DFT results

IBr₃Cl₄ in Pm was studied in rVV10, where its ΔH_f equals -0.37 eV/atom.
Within r²SCAN, Ga₃C in R3̄m is found to have a ΔH_f of 0.46 eV/atom.
Within r²SCAN, AlGa₂PSb₂ in Imm2 is found to have a ΔH_f of -0.33 eV/atom.
BiInS₃ in Cmc2₁ was studied in r2SCAN+rVV10 (remark: doubtful: it includes the strain energy of another functional's geometry), where its ΔH_f equals -0.60 eV/atom.
PdIrSr₂N₂ in Pmmm was studied in PBEsol, where its ΔH_f equals -0.61 eV/atom.
Bi₃SbTe₄I₄ in P3m1 was studied in r2SCAN+D3(BJ), where its ΔH_f equals -0.50 eV/atom.
Within PBEsol, SrPbP in P4/nmm is found to have a ΔH_f of -0.68 eV/atom.
Within PBEsol, PtPdTi₆ in Pm3̄ is found to have a ΔH_f of -0.53 eV/atom.
Within PET-OMAD-S (machine-learned potential), W₄SiC₂P in P6̄m2 is found to have a ΔH_f of -0.02 eV/atom.
Within N12, Tl₄SbAsBi₂ in I4̄ is found to have a ΔH_f of 0.23 eV/atom.
KSbTe₂ in C2/c was studied in PBEsol, where its ΔH_f equals -0.46 eV/atom.
Cd2Hg4Se3S3 in P1 was studied in HSE06, where its ΔH_f equals -0.45 eV/atom.